Simulation summary

TlReO$_{4}$ [I4$_{1}$/a] was studied in r2SCAN+rVV10, where its ρ equals 7.18 g/cc and its cohesive energy equals 5.28 eV/atom. Measurements on TlReO4 (phase not stated) find a density of 6.89 g/cm³.